| Formula | Space group | Theory | Result |
|---|---|---|---|
| Li2CeTeO6 | R-3 | DFT-r2SCAN | hole mass (in the ab plane) 3.3 m_e; hole mass (along c) 1.4 m_e |
| monoclinic C11H13NO | P2_1 | r2SCAN+rVV10 | shear modulus 5.5 GPa; Young's modulus 14.3 GPa; Poisson ratio 0.29; density 1.31 g/cm³; hydrostatic bulk modulus 10.0 GPa; universal anisotropy index 5.7 |
| CuGaSiSe4 | I-4 | DFT-r2SCAN | mean electron mass 0.24 electron masses |
| tetragonal Sr2MnPd3Ge4 | P-4m2 | DFT-r2SCAN | mean Bader basin volume (Sr) 18.3 Å³; mean Bader basin volume (Mn) 15.0 Å³; mean Bader basin volume (Pd) 22.0 Å³; mean Bader basin volume (Ge) 20.5 Å³ |
| tetragonal BaBe2As2 | I4/mmm | DFT-r2SCAN | hole mass (in the ab plane) 0.26 m_e; hole mass (along c) 0.97 m_e |
| TiVW | P-1 | DFT-r2SCAN | volume 15.3 Å³ per atom |
| Ti3Fe8Al | P3m1 | DFT-r2SCAN | nearest neighbours (Fe–Fe) 2.36 Å; nearest neighbours (Ti–Fe) 2.76 Å; nearest neighbours (Fe–Al) 2.79 Å |
| hexagonal HfTiB4 | P6/mmm | DFT-r2SCAN | plasma frequency 4.18 eV; rms Fermi velocity 7.53 ×10⁵ m/s; resistivity times mean free path 22.2 ×10⁻¹⁶ Ω m²; lowest plasma frequency 3.78 eV; highest plasma frequency 4.37 eV; resistivity times mean free path along best axis 19.9 ×10⁻¹⁶ Ω m² |